Computed values

r2SCAN+rVV10 predicts that CaCuSbH (space group P4/nmm, tetragonal) has a formation enthalpy of -0.53 eV/atom.
HSE predicts that SrTeI (space group P21/c) has a calculated energy band gap of 1.08 eV.
r2SCAN+rVV10 predicts that Tl₂InTaS₄ (space group I4̄2m, tetragonal) has a pressure dependence of the mean index of refraction d⟨n⟩/dP of 68.06 10⁻³ per GPa, a maximum stress-optic constant C of 39.5 per TPa, a maximum acousto-optical figure of merit n⁶p²/(ρv³) for longitudinal sound waves of 279.65 10⁻¹⁵ s³/kg and a highest value of the Brillouin figure n⁷p²/(ρv) of 3654.6 10⁻⁹ m² s/kg.
anisotropic Eliashberg theory in r2SCAN gives Zr6RuPb2 (space group P-62m) an anisotropic Eliashberg Tc (r2SCAN) of 7.2 K.